4H-SiC:Al ([Al] = 10^20.35 cm⁻³, growth temperature 2200 °C, anion share 1) was studied in r2SCAN, where its log10 p (cm^-3) equals 20.35, its log10 of the solid solubility limit in atoms/cm³ equals 20.65 and its solute supersaturation Δμ equals -0.303 eV.